Calculated properties

According to DD-PBE0, H interstitial in amorphous InGaZnO$_{4}$ (cooling rate 270 K/ps) (simulation cell of 168 atoms, sample ID 1, Fermi level at the conduction band bottom, energies vs. ½H$_{2}$) (remark: a learned potential made the glass; the activation energy is too high, to judge by measurements) has a combined formation (lowest) and long-range migration energy, E$_{f}$ + E$_{b}$, in the +1 charge state of 0.92 eV.

According to HISS, interstitial H in a non-crystalline In-Ga-Zn mixed oxide (In:Ga:Zn = 5:1:3 by moles of metal) (simulation cell of 168 atoms, sample ID 2, Fermi level at the conduction band bottom, energies vs. ½H$_{2}$) (remark: a learned potential made the glass; the activation energy is too high, to judge by measurements; the highest saddle's energy is only estimated) has a combined formation (lowest) and long-range migration energy, E$_{f}$ + E$_{b}$, in the +1 charge state of 0.44 eV.

At the HISS level, interstitial H in a non-crystalline In-Ga-Zn mixed oxide (In:Ga:Zn = 1:3:6 by moles of metal) (simulation cell of 154 atoms, sample ID 5, Fermi level at the conduction band bottom, energies vs. ½H$_{2}$) (remark: a learned potential made the glass; the activation energy is too high, to judge by measurements; the highest saddle's energy is only estimated) shows a combined formation (lowest) and long-range migration energy, E$_{f}$ + E$_{b}$, in the +1 charge state of 0.79 eV.

According to DD-PBE0, oxygen vacancy in amorphous gallium–zinc oxide (Ga:Zn atomic ratio 5:1) (simulation cell of 174 atoms, sample ID 2, Fermi level at the conduction band bottom, energies vs. ½O$_{2}$) (remark: a learned potential made the glass; not checked against measurements) has a combined formation (lowest) and long-range migration energy, E$_{f}$ + E$_{b}$, in the +2 charge state of 6.39 eV.

According to HISS, interstitial H in a non-crystalline In-Ga-Zn mixed oxide (In:Ga:Zn = 1:3:2 by moles of metal) (mean across samples, E$_{F}$ at CBM, reservoir ½H$_{2}$) (remark: a learned potential made the glass; the activation energy is too high, to judge by measurements) has a combined formation (lowest) and long-range migration energy, E$_{f}$ + E$_{b}$, in the +1 charge state of 1.11 eV.

According to DFT (r2SCAN), interstitial H in a non-crystalline In-Ga-Zn mixed oxide (In:Ga:Zn = 2:1:1 by moles of metal) (simulation cell of 171 atoms, sample ID 2, Fermi level at the conduction band bottom, energies vs. ½H$_{2}$) (remark: a learned potential made the glass; the activation energy is too high, to judge by measurements) has a combined formation (lowest) and long-range migration energy, E$_{f}$ + E$_{b}$, in the +1 charge state of -0.09 eV.

According to HSE06 (relaxed in HSE06), interstitial H in a non-crystalline In-Ga-Zn mixed oxide (In:Ga:Zn = 4:1:1 by moles of metal) (simulation cell of 174 atoms, sample ID 7, Fermi level at the conduction band bottom, energies vs. ½H$_{2}$) (remark: a learned potential made the glass; the activation energy is too high, to judge by measurements; corrected for the glass's own relaxation) has a combined formation (lowest) and long-range migration energy, E$_{f}$ + E$_{b}$, in the +1 charge state of -0.06 eV.

According to DFT (r2SCAN), H interstitial in amorphous In-Zn-O (In:Zn = 1:1) (simulation cell of 162 atoms, sample ID 5, Fermi level at the conduction band bottom, energies vs. ½H$_{2}$) (remark: a learned potential made the glass; the activation energy is too high, to judge by measurements) has a combined formation (lowest) and long-range migration energy, E$_{f}$ + E$_{b}$, in the +1 charge state of -0.25 eV.